DFT results

Within r²SCAN+rVV10, Ag2MgSnSe4 [I-42m] is found to have a valence-band separation E_v1 − E_v2 of 0.00 eV. Rb2SnI2Br4 [I4/m] was studied in r²SCAN+rVV10, where its valence-band separation E_v1 − E_v2 equals 0.00 eV. C11H7NO6 [P-1] was studied in r²SCAN+rVV10, where its valence-band separation E_v1 − E_v2 equals 0.24 eV. CsKAsP2 [Fmmm] was studied in r²SCAN+rVV10, where its valence-band separation E_v1 − E_v2 equals 0.77 eV. Within DFT-r2SCAN, C-type Tm2O3 is found to have a valence-band separation E_v1 − E_v2 of 0.00 eV. Within r²SCAN+rVV10, BaMg2P2 [Fddd] is found to have a valence-band separation E_v1 − E_v2 of 0.00 eV. Pr4SmN5 [I4] was studied in DFT-r2SCAN, where its valence-band separation E_v1 − E_v2 equals 0.00 eV. Cs2AuTaS4 [Fddd] was studied in r²SCAN+rVV10, where its valence-band separation E_v1 − E_v2 equals 0.00 eV. Ag5PS4Cl2 [Amm2] was studied in DFT-r2SCAN, where its valence-band separation E_v1 − E_v2 equals 0.05 eV. Within DFT-r2SCAN, YHTe [P-6m2] is found to have a valence-band separation E_v1 − E_v2 of 0.40 eV. Within DFT-r2SCAN, BeZnGe2As4 [I-4] is found to have a valence-band separation E_v1 − E_v2 of 0.00 eV. BiZr3F15 [P-1] was studied in DFT-r2SCAN, where its valence-band separation E_v1 − E_v2 equals 0.01 eV. Cs2PtHgH6 [P-3m1] was studied in DFT-r2SCAN, where its valence-band separation E_v1 − E_v2 equals 0.39 eV. C10H11NO3S [P-1] was studied in r²SCAN+rVV10, where its valence-band separation E_v1 − E_v2 equals 0.14 eV. Ba3Y2O6 [Pbam] was studied in DFT-r2SCAN, where its valence-band separation E_v1 − E_v2 equals 0.00 eV. Within DFT-r2SCAN, Cd2(HF2)(PF6)F2 [P-1] is found to have a valence-band separation E_v1 − E_v2 of 0.04 eV. Within r²SCAN+rVV10, C18H24N2O4 [P-1] is found to have a valence-band separation E_v1 − E_v2 of 0.01 eV. SrCa4Cu2N4 [P4/ncc] was studied in DFT-r2SCAN, where its valence-band separation E_v1 − E_v2 equals 0.00 eV. C5H4N2O5Sr [P21/c] was studied in r²SCAN+rVV10, where its valence-band separation E_v1 − E_v2 equals 0.00 eV. Ca3NbN3 [Cmcm] was studied in DFT-r2SCAN, where its valence-band separation E_v1 − E_v2 equals 0.00 eV. Within r²SCAN+rVV10, RbAg2AuS2 [C2/m] is found to have a valence-band separation E_v1 − E_v2 of 0.15 eV. Within DFT-r2SCAN, KCdB3O6 [C2/c] is found to have a valence-band separation E_v1 − E_v2 of 0.01 eV. Within r²SCAN+rVV10, Mg4ZnSe5 [R3m] is found to have a valence-band separation E_v1 − E_v2 of 0.00 eV. Sc2Ge2O7 [Fd-3m] was studied in DFT-r2SCAN, where its valence-band separation E_v1 − E_v2 equals 0.00 eV.